Relaxed structures from a DFT study of the reaction PH* → P* + H* (decomposition of an adsorbed fragment; the group's H moves to a surface Si atom that is two bonds from its site) bridging the two atoms of one dimer (Si and Si) on otherwise clean Si0.5Ge0.5(001)-2×1, strained to the lattice of Si (−2.0%)

They can include metastable forms and reference structures, such as a clean host or a free molecule. Learned potentials proposed many of the starting structures, and made any amorphous part.

A slab (Ge55H33PSi57), relaxed in r2SCAN+rVV10 with the first 64 atoms held:
146
Lattice="15.3748 0 0 0 15.3748 0 0 0 25" pbc="T T F"
H 1.922 0.803 6.033
H 5.766 0.766 6
H 9.609 0.803 6.033
H 13.453 0.766 6
H 1.922 3.04 6.033
H 9.609 3.04 6.033
H 5.766 3.078 6
H 13.453 3.078 6
H 1.922 4.647 6.033
H 5.766 4.647 6.033
H 9.609 4.61 6
H 13.453 4.61 6
H 1.922 6.884 6.033
H 5.766 6.884 6.033
H 9.609 6.921 6
H 13.453 6.921 6
H 1.922 8.453 6
H 5.766 8.453 6
H 9.609 8.453 6
H 13.453 8.491 6.033
H 13.453 10.728 6.033
H 1.922 10.765 6
H 5.766 10.765 6
H 9.609 10.765 6
H 1.922 12.335 6.033
H 5.766 12.335 6.033
H 9.609 12.297 6
H 13.453 12.335 6.033
H 1.922 14.571 6.033
H 5.766 14.571 6.033
H 9.609 14.609 6
H 13.453 14.571 6.033
Si 1.922 1.922 7.018
Ge 5.766 1.922 7.018
Si 9.609 1.922 7.018
Ge 13.453 1.922 7.018
Si 1.922 5.766 7.018
Si 5.766 5.766 7.018
Ge 9.609 5.766 7.018
Ge 13.453 5.766 7.018
Ge 1.922 9.609 7.018
Ge 5.766 9.609 7.018
Ge 9.609 9.609 7.018
Si 13.453 9.609 7.018
Si 1.922 13.453 7.018
Si 5.766 13.453 7.018
Ge 9.609 13.453 7.018
Si 13.453 13.453 7.018
Si 0 1.922 8.424
Ge 3.844 1.922 8.424
Si 7.687 1.922 8.424
Ge 11.531 1.922 8.424
Ge 0 5.766 8.424
Si 3.844 5.766 8.424
Ge 7.687 5.766 8.424
Ge 11.531 5.766 8.424
Ge 0 9.609 8.424
Si 3.844 9.609 8.424
Si 7.687 9.609 8.424
Si 11.531 9.609 8.424
Ge 0 13.453 8.424
Ge 3.844 13.453 8.424
Si 7.687 13.453 8.424
Si 11.531 13.453 8.424
Si 7.669 0 9.791
Si 15.321 0.029 9.813
Ge 7.671 3.813 9.827
Si 11.606 3.843 9.825
Ge 15.333 3.815 9.842
Si 3.892 3.867 9.786
Ge 3.828 7.688 9.821
Si 15.339 7.687 9.829
Ge 3.877 11.504 9.833
Si 7.697 11.529 9.764
Si 11.562 11.533 9.774
Si 15.368 11.533 9.814
Ge 3.835 -0.001 9.873
Ge 7.673 7.715 9.855
Ge 11.53 7.719 9.854
Ge 11.549 15.343 9.86
Si 1.851 0.029 11.148
Ge 1.979 3.815 11.144
Ge 9.664 3.797 11.147
Si 1.867 7.716 11.143
Si 1.907 11.512 11.119
Si 9.621 11.526 11.067
Si 9.597 7.723 11.213
Si 9.561 15.348 11.154
Si 13.469 0.007 11.299
Ge 5.748 3.838 11.31
Si 13.447 3.829 11.306
Ge 5.74 7.7 11.342
Ge 13.467 7.714 11.332
Ge 5.838 11.529 11.287
Ge 13.471 11.545 11.271
Ge 5.791 15.368 11.318
Si 9.595 13.407 12.445
Si 1.925 1.897 12.524
Si 9.606 1.869 12.512
Ge 1.917 5.788 12.537
Ge 9.662 5.755 12.537
Si 1.905 9.629 12.468
Si 9.641 9.672 12.482
Ge 1.909 13.448 12.493
Si 13.445 1.922 12.684
Si 13.502 13.482 12.702
Ge 5.722 1.921 12.814
Ge 13.483 5.735 12.789
Ge 5.744 5.759 12.809
Ge 5.747 9.632 12.816
Si 13.484 9.649 12.751
Ge 5.794 13.434 12.812
Ge 0.043 1.868 14.041
Si 0.101 9.546 14.004
Si 3.671 9.708 14.039
Si 7.826 9.668 14.03
Ge 11.463 9.752 14.043
Ge 11.472 13.325 13.974
Ge 7.799 1.775 14.109
Si 3.69 1.999 14.083
Ge 11.477 2.065 14.057
Si 0.093 5.911 14.122
Si 3.746 13.277 14.079
Si 7.851 13.549 14.058
Si 0.05 13.57 14.07
Ge 3.756 5.635 14.222
Ge 11.467 5.662 14.167
Ge 7.781 5.8 14.15
Si 2.796 7.699 14.817
Si 0.95 11.564 14.781
Si 0.954 3.892 14.852
Si 8.792 11.599 14.854
Ge 2.856 15.311 14.882
Ge 10.55 15.366 14.856
Ge 8.797 3.793 15.019
Si 10.892 7.733 15.155
Si 8.542 7.782 15.174
Si 0.571 7.766 15.523
Si 8.269 15.3 15.605
Si 11.102 3.819 15.694
Ge 3.221 11.49 15.667
Ge 11.07 11.569 15.722
Ge 0.476 15.372 15.69
Ge 3.212 3.741 15.757
P 9.716 7.704 17.12
H 9.739 9.122 17.278

A slab (Ge55H33PSi57), relaxed in r2SCAN+rVV10 with the first 64 atoms held:
146
Lattice="15.3748 0 0 0 15.3748 0 0 0 25" pbc="T T F"
H 1.922 0.803 6.033
H 5.766 0.766 6
H 9.609 0.803 6.033
H 13.453 0.766 6
H 1.922 3.04 6.033
H 9.609 3.04 6.033
H 5.766 3.078 6
H 13.453 3.078 6
H 1.922 4.647 6.033
H 5.766 4.647 6.033
H 9.609 4.61 6
H 13.453 4.61 6
H 1.922 6.884 6.033
H 5.766 6.884 6.033
H 9.609 6.921 6
H 13.453 6.921 6
H 1.922 8.453 6
H 5.766 8.453 6
H 9.609 8.453 6
H 13.453 8.491 6.033
H 13.453 10.728 6.033
H 1.922 10.765 6
H 5.766 10.765 6
H 9.609 10.765 6
H 1.922 12.335 6.033
H 5.766 12.335 6.033
H 9.609 12.297 6
H 13.453 12.335 6.033
H 1.922 14.571 6.033
H 5.766 14.571 6.033
H 9.609 14.609 6
H 13.453 14.571 6.033
Si 1.922 1.922 7.018
Ge 5.766 1.922 7.018
Si 9.609 1.922 7.018
Ge 13.453 1.922 7.018
Si 1.922 5.766 7.018
Si 5.766 5.766 7.018
Ge 9.609 5.766 7.018
Ge 13.453 5.766 7.018
Ge 1.922 9.609 7.018
Ge 5.766 9.609 7.018
Ge 9.609 9.609 7.018
Si 13.453 9.609 7.018
Si 1.922 13.453 7.018
Si 5.766 13.453 7.018
Ge 9.609 13.453 7.018
Si 13.453 13.453 7.018
Si 0 1.922 8.424
Ge 3.844 1.922 8.424
Si 7.687 1.922 8.424
Ge 11.531 1.922 8.424
Ge 0 5.766 8.424
Si 3.844 5.766 8.424
Ge 7.687 5.766 8.424
Ge 11.531 5.766 8.424
Ge 0 9.609 8.424
Si 3.844 9.609 8.424
Si 7.687 9.609 8.424
Si 11.531 9.609 8.424
Ge 0 13.453 8.424
Ge 3.844 13.453 8.424
Si 7.687 13.453 8.424
Si 11.531 13.453 8.424
Si 7.687 0.001 9.784
Si 15.335 0.029 9.812
Ge 7.648 3.814 9.837
Si 11.587 3.84 9.821
Ge 15.305 3.813 9.835
Si 3.861 3.869 9.793
Ge 3.864 7.691 9.81
Ge 7.7 7.717 9.847
Si 15.366 7.688 9.831
Ge 3.85 11.504 9.842
Si 7.676 11.53 9.775
Si 11.543 11.531 9.768
Si 15.351 11.531 9.813
Ge 3.863 0.001 9.863
Ge 11.557 7.718 9.863
Ge 11.565 15.341 9.869
Si 1.88 0.036 11.122
Ge 1.933 3.819 11.147
Ge 9.649 3.796 11.148
Si 1.913 7.724 11.125
Si 1.875 11.513 11.136
Si 9.606 11.524 11.069
Si 9.618 7.721 11.214
Si 9.572 15.347 11.157
Ge 5.819 0.001 11.308
Ge 5.713 3.843 11.322
Si 13.421 3.82 11.301
Ge 5.776 7.706 11.329
Ge 13.505 7.705 11.348
Ge 5.805 11.535 11.305
Ge 13.443 11.535 11.258
Si 13.494 15.371 11.312
Si 9.588 13.404 12.448
Si 1.929 1.889 12.512
Si 9.603 1.868 12.515
Ge 1.919 5.806 12.517
Ge 9.668 5.753 12.54
Si 1.906 9.617 12.476
Si 9.645 9.67 12.483
Ge 1.904 13.474 12.479
Si 13.441 1.914 12.689
Si 13.493 13.46 12.704
Ge 5.716 1.92 12.818
Ge 13.496 5.715 12.795
Ge 5.756 5.776 12.809
Ge 5.749 9.627 12.824
Si 13.487 9.649 12.754
Ge 5.781 13.454 12.818
Ge 0.049 2.047 14.029
Si 0.103 9.71 14.011
Si 7.832 9.665 14.03
Ge 11.466 9.754 14.045
Si 0.053 13.28 14.041
Ge 11.465 13.314 13.976
Si 3.68 1.772 14.076
Ge 7.794 1.775 14.112
Ge 11.473 2.065 14.061
Si 0.117 5.639 14.122
Si 3.675 9.502 14.053
Si 3.728 13.617 14.08
Si 7.841 13.555 14.061
Ge 11.475 5.654 14.17
Ge 7.789 5.805 14.153
Ge 3.748 5.945 14.179
Si 0.957 7.693 14.808
Ge 2.82 11.567 14.844
Ge 2.823 3.834 14.912
Si 8.779 11.603 14.857
Ge 0.909 15.322 14.9
Ge 10.552 15.361 14.856
Ge 8.789 3.792 15.024
Si 10.909 7.73 15.156
Si 8.561 7.784 15.176
Si 0.523 11.495 15.527
Si 0.528 3.839 15.607
Si 3.159 7.794 15.616
Si 8.272 15.301 15.608
Ge 3.288 -0.001 15.724
Si 11.095 3.816 15.7
Ge 11.057 11.566 15.727
P 9.73 7.705 17.123
H 9.757 9.125 17.275

A slab (Ge55H33PSi57), relaxed in r2SCAN+rVV10 with the first 64 atoms held:
146
Lattice="15.3748 0 0 0 15.3748 0 0 0 25" pbc="T T F"
H 1.922 0.803 6.033
H 5.766 0.766 6
H 9.609 0.803 6.033
H 13.453 0.766 6
H 1.922 3.04 6.033
H 9.609 3.04 6.033
H 5.766 3.078 6
H 13.453 3.078 6
H 1.922 4.647 6.033
H 5.766 4.647 6.033
H 9.609 4.61 6
H 13.453 4.61 6
H 1.922 6.884 6.033
H 5.766 6.884 6.033
H 9.609 6.921 6
H 13.453 6.921 6
H 1.922 8.453 6
H 5.766 8.453 6
H 9.609 8.453 6
H 13.453 8.491 6.033
H 13.453 10.728 6.033
H 1.922 10.765 6
H 5.766 10.765 6
H 9.609 10.765 6
H 1.922 12.335 6.033
H 5.766 12.335 6.033
H 9.609 12.297 6
H 13.453 12.335 6.033
H 1.922 14.571 6.033
H 5.766 14.571 6.033
H 9.609 14.609 6
H 13.453 14.571 6.033
Si 1.922 1.922 7.018
Ge 5.766 1.922 7.018
Si 9.609 1.922 7.018
Ge 13.453 1.922 7.018
Si 1.922 5.766 7.018
Si 5.766 5.766 7.018
Ge 9.609 5.766 7.018
Ge 13.453 5.766 7.018
Ge 1.922 9.609 7.018
Ge 5.766 9.609 7.018
Ge 9.609 9.609 7.018
Si 13.453 9.609 7.018
Si 1.922 13.453 7.018
Si 5.766 13.453 7.018
Ge 9.609 13.453 7.018
Si 13.453 13.453 7.018
Si 0 1.922 8.424
Ge 3.844 1.922 8.424
Si 7.687 1.922 8.424
Ge 11.531 1.922 8.424
Ge 0 5.766 8.424
Si 3.844 5.766 8.424
Ge 7.687 5.766 8.424
Ge 11.531 5.766 8.424
Ge 0 9.609 8.424
Si 3.844 9.609 8.424
Si 7.687 9.609 8.424
Si 11.531 9.609 8.424
Ge 0 13.453 8.424
Ge 3.844 13.453 8.424
Si 7.687 13.453 8.424
Si 11.531 13.453 8.424
Si 7.674 0.001 9.783
Si 15.321 0.027 9.811
Ge 7.653 3.815 9.83
Si 11.588 3.839 9.825
Ge 15.327 3.815 9.844
Si 3.887 3.868 9.785
Ge 3.849 7.687 9.828
Si 15.354 7.689 9.823
Ge 3.863 11.502 9.828
Si 7.694 11.529 9.764
Si 11.555 11.534 9.777
Si 15.353 11.535 9.819
Ge 3.832 -0.001 9.874
Ge 7.689 7.711 9.865
Ge 11.54 7.721 9.851
Ge 11.557 15.343 9.858
Si 1.848 0.027 11.149
Ge 1.975 3.815 11.144
Si 1.88 7.716 11.139
Si 1.897 11.511 11.118
Si 9.614 11.527 11.076
Si 9.565 15.352 11.142
Ge 9.643 3.787 11.15
Si 9.622 7.714 11.226
Ge 5.799 0.002 11.306
Si 13.477 0.003 11.3
Ge 5.731 3.848 11.317
Si 13.43 3.821 11.299
Ge 13.482 7.731 11.317
Ge 5.824 11.513 11.271
Ge 13.455 11.561 11.286
Ge 5.759 7.683 11.363
Si 9.645 13.423 12.438
Si 1.923 1.896 12.523
Si 9.596 1.857 12.519
Ge 1.926 5.79 12.536
Si 1.906 9.627 12.464
Si 9.641 9.671 12.494
Ge 1.898 13.444 12.496
Ge 9.603 5.738 12.553
Si 13.438 1.923 12.68
Ge 13.515 5.744 12.75
Si 13.465 13.493 12.731
Ge 5.724 1.915 12.807
Ge 5.784 5.75 12.85
Ge 5.752 9.633 12.819
Si 13.485 9.653 12.752
Ge 5.755 13.43 12.771
Ge 11.463 1.831 14.038
Ge 0.037 1.871 14.035
Si 0.104 9.554 13.999
Si 7.826 9.649 14.048
Si 3.671 9.701 14.034
Si 7.816 13.439 14.002
Ge 11.431 13.488 14.027
Si 3.691 1.996 14.078
Ge 7.779 2.015 14.139
Ge 11.525 5.787 14.149
Si 0.101 5.923 14.12
Ge 11.467 9.775 14.052
Si 3.736 13.271 14.082
Si 0.034 13.579 14.072
Ge 3.767 5.631 14.223
Ge 7.82 5.651 14.208
Si 8.793 -0.001 14.824
Si 0.95 3.896 14.844
Si 2.8 7.691 14.818
Si 0.945 11.577 14.779
Si 10.53 3.816 14.902
Si 8.864 11.562 14.855
Ge 2.857 15.311 14.882
Si 8.454 7.725 15.184
Si 10.806 7.783 15.157
Si 0.572 7.776 15.524
Ge 0.476 0.004 15.687
Ge 3.217 11.482 15.665
Ge 11.123 11.627 15.698
Ge 11.053 15.341 15.676
Ge 3.205 3.74 15.75
Ge 8.283 3.8 15.838
P 9.667 7.7 17.126
H 9.678 9.12 17.275

A slab (Ge55H33PSi57), relaxed in r2SCAN+rVV10 with the first 64 atoms held:
146
Lattice="15.3748 0 0 0 15.3748 0 0 0 25" pbc="T T F"
H 1.922 0.803 6.033
H 5.766 0.766 6
H 9.609 0.803 6.033
H 13.453 0.766 6
H 1.922 3.04 6.033
H 9.609 3.04 6.033
H 5.766 3.078 6
H 13.453 3.078 6
H 1.922 4.647 6.033
H 5.766 4.647 6.033
H 9.609 4.61 6
H 13.453 4.61 6
H 1.922 6.884 6.033
H 5.766 6.884 6.033
H 9.609 6.921 6
H 13.453 6.921 6
H 1.922 8.453 6
H 5.766 8.453 6
H 9.609 8.453 6
H 13.453 8.491 6.033
H 13.453 10.728 6.033
H 1.922 10.765 6
H 5.766 10.765 6
H 9.609 10.765 6
H 1.922 12.335 6.033
H 5.766 12.335 6.033
H 9.609 12.297 6
H 13.453 12.335 6.033
H 1.922 14.571 6.033
H 5.766 14.571 6.033
H 9.609 14.609 6
H 13.453 14.571 6.033
Si 1.922 1.922 7.018
Ge 5.766 1.922 7.018
Si 9.609 1.922 7.018
Ge 13.453 1.922 7.018
Si 1.922 5.766 7.018
Si 5.766 5.766 7.018
Ge 9.609 5.766 7.018
Ge 13.453 5.766 7.018
Ge 1.922 9.609 7.018
Ge 5.766 9.609 7.018
Ge 9.609 9.609 7.018
Si 13.453 9.609 7.018
Si 1.922 13.453 7.018
Si 5.766 13.453 7.018
Ge 9.609 13.453 7.018
Si 13.453 13.453 7.018
Si 0 1.922 8.424
Ge 3.844 1.922 8.424
Si 7.687 1.922 8.424
Ge 11.531 1.922 8.424
Ge 0 5.766 8.424
Si 3.844 5.766 8.424
Ge 7.687 5.766 8.424
Ge 11.531 5.766 8.424
Ge 0 9.609 8.424
Si 3.844 9.609 8.424
Si 7.687 9.609 8.424
Si 11.531 9.609 8.424
Ge 0 13.453 8.424
Ge 3.844 13.453 8.424
Si 7.687 13.453 8.424
Si 11.531 13.453 8.424
Si 7.675 0 9.784
Si 15.329 0.029 9.808
Ge 7.647 3.815 9.827
Si 11.584 3.84 9.825
Ge 15.322 3.816 9.846
Si 3.879 3.868 9.781
Ge 3.857 7.688 9.831
Ge 11.541 7.717 9.847
Si 15.362 7.687 9.819
Ge 3.869 11.503 9.829
Si 7.688 11.53 9.772
Si 11.547 11.534 9.776
Si 15.358 11.536 9.821
Ge 7.686 7.71 9.865
Ge 11.561 15.345 9.856
Ge 3.842 15.372 9.877
Si 1.854 0.029 11.147
Ge 1.97 3.816 11.145
Ge 9.636 3.788 11.147
Si 1.886 7.717 11.137
Si 1.901 11.513 11.121
Si 9.615 11.529 11.083
Si 9.571 15.354 11.139
Si 9.626 7.708 11.218
Si 13.482 0.013 11.292
Ge 5.72 3.847 11.309
Si 13.423 3.823 11.302
Ge 13.487 7.718 11.304
Ge 5.818 11.513 11.288
Ge 13.447 11.561 11.277
Ge 5.806 15.362 11.319
Ge 5.763 7.695 11.375
Si 9.575 13.431 12.445
Si 1.917 1.896 12.523
Si 9.584 1.858 12.512
Ge 1.92 5.793 12.535
Si 1.908 9.627 12.465
Si 9.57 9.659 12.483
Ge 1.901 13.449 12.497
Ge 9.589 5.736 12.552
Si 13.433 1.925 12.684
Si 13.511 9.645 12.726
Si 13.487 13.496 12.713
Ge 5.713 1.917 12.797
Ge 5.775 5.745 12.84
Ge 13.509 5.746 12.758
Ge 5.777 9.636 12.848
Ge 5.784 13.425 12.804
Ge 11.447 1.845 14.03
Ge 0.033 1.87 14.036
Si 0.11 9.547 14.003
Ge 11.478 9.638 13.991
Si 3.677 9.699 14.03
Ge 11.448 13.654 13.986
Si 3.685 1.994 14.076
Ge 7.765 2.012 14.125
Si 0.099 5.922 14.122
Si 7.849 9.756 14.081
Si 3.742 13.267 14.081
Si 7.834 13.315 14.053
Si 0.04 13.58 14.075
Ge 3.762 5.629 14.22
Ge 7.801 5.651 14.205
Ge 11.511 5.786 14.154
Si 0.946 3.894 14.846
Si 2.799 7.692 14.814
Si 0.941 11.573 14.78
Si 8.693 15.336 14.813
Si 10.507 3.821 14.903
Ge 10.497 11.635 14.896
Ge 2.859 15.305 14.881
Si 10.713 7.748 15.17
Si 8.368 7.75 15.166
Si 0.571 7.771 15.53
Si 8.212 11.551 15.603
Ge 0.477 0.006 15.691
Ge 10.969 0.029 15.696
Ge 3.201 3.738 15.748
Ge 3.211 11.478 15.662
Ge 8.26 3.795 15.835
P 9.572 7.704 17.128
H 9.57 9.125 17.27

A slab (Ge55H33PSi57), relaxed in r2SCAN+rVV10 with the first 64 atoms held:
146
Lattice="15.3748 0 0 0 15.3748 0 0 0 25" pbc="T T F"
H 1.922 0.803 6.033
H 5.766 0.766 6
H 9.609 0.803 6.033
H 13.453 0.766 6
H 1.922 3.04 6.033
H 9.609 3.04 6.033
H 5.766 3.078 6
H 13.453 3.078 6
H 1.922 4.647 6.033
H 5.766 4.647 6.033
H 9.609 4.61 6
H 13.453 4.61 6
H 1.922 6.884 6.033
H 5.766 6.884 6.033
H 9.609 6.921 6
H 13.453 6.921 6
H 1.922 8.453 6
H 5.766 8.453 6
H 9.609 8.453 6
H 13.453 8.491 6.033
H 13.453 10.728 6.033
H 1.922 10.765 6
H 5.766 10.765 6
H 9.609 10.765 6
H 1.922 12.335 6.033
H 5.766 12.335 6.033
H 9.609 12.297 6
H 13.453 12.335 6.033
H 1.922 14.571 6.033
H 5.766 14.571 6.033
H 9.609 14.609 6
H 13.453 14.571 6.033
Si 1.922 1.922 7.018
Ge 5.766 1.922 7.018
Si 9.609 1.922 7.018
Ge 13.453 1.922 7.018
Si 1.922 5.766 7.018
Si 5.766 5.766 7.018
Ge 9.609 5.766 7.018
Ge 13.453 5.766 7.018
Ge 1.922 9.609 7.018
Ge 5.766 9.609 7.018
Ge 9.609 9.609 7.018
Si 13.453 9.609 7.018
Si 1.922 13.453 7.018
Si 5.766 13.453 7.018
Ge 9.609 13.453 7.018
Si 13.453 13.453 7.018
Si 0 1.922 8.424
Ge 3.844 1.922 8.424
Si 7.687 1.922 8.424
Ge 11.531 1.922 8.424
Ge 0 5.766 8.424
Si 3.844 5.766 8.424
Ge 7.687 5.766 8.424
Ge 11.531 5.766 8.424
Ge 0 9.609 8.424
Si 3.844 9.609 8.424
Si 7.687 9.609 8.424
Si 11.531 9.609 8.424
Ge 0 13.453 8.424
Ge 3.844 13.453 8.424
Si 7.687 13.453 8.424
Si 11.531 13.453 8.424
Si 7.682 0.002 9.792
Si 15.32 0.025 9.813
Ge 7.664 3.826 9.849
Ge 15.334 3.809 9.833
Si 3.877 3.861 9.772
Si 11.581 3.855 9.847
Ge 3.848 7.688 9.82
Ge 11.554 7.717 9.84
Si 15.365 7.69 9.813
Ge 3.867 11.5 9.831
Si 7.685 11.529 9.764
Si 11.557 11.534 9.776
Si 15.353 11.534 9.823
Ge 7.683 7.71 9.859
Ge 11.557 15.344 9.862
Ge 3.836 15.373 9.876
Si 1.848 0.023 11.148
Ge 1.974 3.806 11.142
Si 1.886 7.72 11.136
Si 1.899 11.512 11.119
Si 9.61 11.567 11.06
Ge 9.641 3.82 11.226
Si 9.631 7.753 11.196
Si 9.575 15.361 11.158
Ge 5.715 3.805 11.295
Si 13.443 3.789 11.285
Ge 13.496 7.726 11.296
Ge 5.822 11.509 11.284
Ge 13.453 11.555 11.29
Ge 5.802 15.349 11.31
Si 13.476 15.357 11.305
Ge 5.753 7.689 11.351
Si 9.622 9.696 12.447
Si 1.924 1.891 12.525
Ge 1.93 5.789 12.518
Si 1.904 9.628 12.468
Ge 1.895 13.444 12.5
Si 9.627 13.433 12.46
Si 9.604 1.862 12.557
Ge 9.626 5.867 12.638
Si 13.438 1.9 12.684
Ge 13.567 5.722 12.688
Si 13.471 9.632 12.742
Si 13.437 13.48 12.748
Ge 5.725 1.889 12.806
Ge 5.726 5.721 12.781
Ge 5.767 9.617 12.83
Ge 5.784 13.418 12.799
Ge 0.036 1.843 14.04
Si 0.091 9.536 13.995
Si 3.677 9.7 14.035
Si 7.875 9.709 14.009
Ge 11.429 9.803 14.011
Si 7.847 13.333 14.021
Ge 11.41 13.387 14.047
Ge 11.483 1.778 14.077
Si 3.692 1.981 14.076
Ge 7.776 1.959 14.144
Ge 11.635 5.744 14.138
Si 0.118 5.897 14.096
Si 3.743 13.26 14.076
Si 0.024 13.557 14.065
Ge 3.755 5.62 14.21
Ge 7.707 5.608 14.185
Si 0.952 3.866 14.836
Si 2.799 7.689 14.803
Si 0.932 11.557 14.779
Si 8.758 15.301 14.841
Si 10.562 3.786 14.885
Ge 2.858 15.294 14.882
Si 8.29 7.696 15.132
Si 10.932 7.755 15.134
Si 8.558 11.523 15.336
Si 0.569 7.75 15.508
Ge 3.209 3.729 15.744
Ge 3.208 11.478 15.663
Ge 11.037 11.566 15.742
Ge 11.026 15.273 15.674
Ge 0.477 15.35 15.688
Ge 8.31 3.78 15.788
H 7.759 11.519 16.6
P 9.632 7.141 16.739

A slab (Ge55H33PSi57), relaxed in r2SCAN+rVV10 with the first 64 atoms held:
146
Lattice="15.3748 0 0 0 15.3748 0 0 0 25" pbc="T T F"
H 1.922 0.803 6.033
H 5.766 0.766 6
H 9.609 0.803 6.033
H 13.453 0.766 6
H 1.922 3.04 6.033
H 9.609 3.04 6.033
H 5.766 3.078 6
H 13.453 3.078 6
H 1.922 4.647 6.033
H 5.766 4.647 6.033
H 9.609 4.61 6
H 13.453 4.61 6
H 1.922 6.884 6.033
H 5.766 6.884 6.033
H 9.609 6.921 6
H 13.453 6.921 6
H 1.922 8.453 6
H 5.766 8.453 6
H 9.609 8.453 6
H 13.453 8.491 6.033
H 13.453 10.728 6.033
H 1.922 10.765 6
H 5.766 10.765 6
H 9.609 10.765 6
H 1.922 12.335 6.033
H 5.766 12.335 6.033
H 9.609 12.297 6
H 13.453 12.335 6.033
H 1.922 14.571 6.033
H 5.766 14.571 6.033
H 9.609 14.609 6
H 13.453 14.571 6.033
Si 1.922 1.922 7.018
Ge 5.766 1.922 7.018
Si 9.609 1.922 7.018
Ge 13.453 1.922 7.018
Si 1.922 5.766 7.018
Si 5.766 5.766 7.018
Ge 9.609 5.766 7.018
Ge 13.453 5.766 7.018
Ge 1.922 9.609 7.018
Ge 5.766 9.609 7.018
Ge 9.609 9.609 7.018
Si 13.453 9.609 7.018
Si 1.922 13.453 7.018
Si 5.766 13.453 7.018
Ge 9.609 13.453 7.018
Si 13.453 13.453 7.018
Si 0 1.922 8.424
Ge 3.844 1.922 8.424
Si 7.687 1.922 8.424
Ge 11.531 1.922 8.424
Ge 0 5.766 8.424
Si 3.844 5.766 8.424
Ge 7.687 5.766 8.424
Ge 11.531 5.766 8.424
Ge 0 9.609 8.424
Si 3.844 9.609 8.424
Si 7.687 9.609 8.424
Si 11.531 9.609 8.424
Ge 0 13.453 8.424
Ge 3.844 13.453 8.424
Si 7.687 13.453 8.424
Si 11.531 13.453 8.424
Si 7.678 0.001 9.792
Si 15.323 0.028 9.811
Ge 15.328 3.808 9.838
Si 3.875 3.862 9.772
Ge 3.847 7.689 9.82
Ge 11.549 7.716 9.839
Si 15.367 7.687 9.81
Ge 3.87 11.501 9.829
Si 7.686 11.53 9.769
Si 11.552 11.534 9.772
Si 15.361 11.533 9.819
Ge 7.665 3.828 9.85
Si 11.576 3.855 9.855
Ge 7.673 7.711 9.853
Ge 11.556 15.345 9.861
Ge 3.843 15.371 9.879
Si 1.852 0.028 11.146
Ge 1.972 3.807 11.142
Si 1.885 7.716 11.135
Si 1.903 11.511 11.12
Si 9.616 11.57 11.07
Si 9.571 0.019 11.155
Ge 9.635 3.82 11.237
Si 9.618 7.726 11.185
Si 13.479 0.005 11.299
Ge 5.712 3.804 11.289
Si 13.441 3.783 11.295
Ge 13.497 7.699 11.288
Ge 5.82 11.51 11.289
Ge 13.451 11.549 11.274
Ge 5.806 15.353 11.322
Ge 5.751 7.683 11.352
Si 9.571 9.675 12.425
Si 1.921 1.892 12.528
Ge 1.928 5.788 12.522
Si 1.908 9.624 12.464
Ge 1.903 13.447 12.494
Si 9.575 13.455 12.454
Si 9.613 1.871 12.573
Ge 9.633 5.87 12.649
Si 13.408 1.899 12.714
Ge 13.545 5.714 12.708
Si 13.516 9.62 12.709
Si 13.489 13.478 12.71
Ge 5.738 1.896 12.81
Ge 5.744 5.718 12.779
Ge 5.77 9.614 12.829
Ge 5.791 13.416 12.812
Ge 11.46 9.583 13.948
Ge 0.029 1.845 14.038
Si 0.106 9.526 14.003
Si 3.679 9.694 14.03
Si 7.864 9.732 14.033
Ge 11.455 13.616 13.988
Ge 11.437 1.864 14.088
Si 3.698 1.984 14.07
Ge 11.592 5.646 14.12
Si 0.111 5.889 14.097
Si 3.743 13.261 14.077
Si 7.839 13.301 14.068
Si 0.043 13.561 14.07
Ge 7.777 2.008 14.158
Ge 3.767 5.616 14.204
Ge 7.716 5.572 14.186
Si 0.956 3.863 14.837
Si 2.806 7.679 14.8
Si 0.94 11.553 14.777
Si 8.706 15.323 14.821
Ge 10.495 11.584 14.874
Ge 2.863 15.3 14.881
Si 8.293 7.682 15.086
Si 10.932 7.629 15.182
Si 10.82 3.783 15.369
Si 0.575 7.738 15.513
Si 8.215 11.5 15.595
Ge 3.215 3.729 15.741
Ge 3.211 11.473 15.659
Ge 0.48 15.36 15.69
Ge 10.978 15.364 15.69
Ge 8.358 3.798 15.817
H 11.54 3.768 16.677
P 9.563 7.171 16.773
